First-principles data

r2SCAN gives Cu2 Ga1 Sc1 Y1 (P42/mnm) a formation enthalpy of -0.37 eV atom⁻¹.

r2SCAN gives Fe1 P1 V1 (Pnma) a net magnetization of 0.00 Bohr magnetons per atom.